First-principles data

Crystal & Space group & Case & Theory & Remark & top zone-centre optical mode [cm⁻¹] \\
\hline
CdCu$_3$S$_6$Zn$_2$ & #156 & - & r²SCAN & without LO-TO splitting & 345 \\
Lu$_4$N$_2$O$_3$ & #12 & - & GGA-PBEsol & without LO-TO splitting & 707 \\
AlB$_4$N$_5$ & #44 & at 6 GPa & GGA-PBEsol & without LO-TO splitting & 1159 \\
CuLaSb & #187 & - & r²SCAN & without LO-TO splitting & 213 \\